DFT results

Crystal	Symmetry	Method	Energy of formation [eV/atom]
NaFeP	P4/nmm	r²SCAN+rVV10	-0.5
ThZn4	I4/mmm	PBE	-0.3
KB2H7	P21212	PBE	-0.2
La2GeTe	R-3m	PBE	-1.3
VTcCl4F2	C2/m	r²SCAN+U	-1.7
LuNi4Cd	F-43m	r2SCAN	-0.3
ZnBe2N2	Amm2	HSE06	-0.7
Ba2As	I4/mmm	r²SCAN+rVV10	-1.1
Zr5Nb7N3	P4/mmm	r2SCAN	-0.8
Sr6WMoO12	R-3	r2SCAN	-2.9
Lu2MgS4	Pnma	HSE06	-2.0
EuYB2O6	Fm-3m	r2SCAN	-2.3
CsAgO	P-6m2	r2SCAN	-0.7
SrBr	Ibam	r2SCAN	-1.6
LuPt2B	P6_222	PBE	-1.0
Cd2GeS4	Fd-3m	r²SCAN+rVV10	-0.5
VFe2	I4/mmm	r2SCAN	-0.1
Ca2SnTe2I2	R-3m	PBE	-1.2
Eu4Bi3	I-43d	r²SCAN+rVV10	-1.1
Rb4Pb2Hf3O7	P-1	r2SCAN	-2.5
Lu2YHg3	P-3m1	r2SCAN	-0.5
Li5CSe2	Immm	r2SCAN	-1.1
KPrSiS4	P2_1	HSEsol	-1.6
Tl2ZnI4	P2_1	r²SCAN+rVV10	-0.7